Computed values

At the PBEsol at r2SCAN's lattice level, Al on La's site next to F on O's site in hexagonal La2O3 (space group P-3m1) (charge +1, at a 6-fold site of O, Cs symmetry) shows a ⟨d(Al–O)⟩ (defect Al, 4 neighbors, 70-site cell, 1 k-point) of 1.812 Å and a minimum F-La bond distance at the defect in the 70-site cell with one k-point of 2.577 Å.
According to HSE06 at r2SCAN's lattice, Al substituting for Y (Al<sub>Y</sub>) in cubic Y<sub>2</sub>O<sub>3</sub> (+1 charge state, C1 symmetry, close to C2) has a mean Al–O distance (defect Al to 4 O neighbours) of 1.857 Å.